Calculated properties

- boron nitride (P63/mmc, No. 194), layered hexagonal structure, uniaxial tension along [2-1-10], other stresses relaxed: optB88-vdW σ_true (tension, ε = 15%) 84.3 GPa, σ_true (tension, ε = 17.5%) 91.5 GPa, σ_true (tension, ε = 20%) 97.0 GPa, σ_true (tension, ε = 22.5%) 101.1 GPa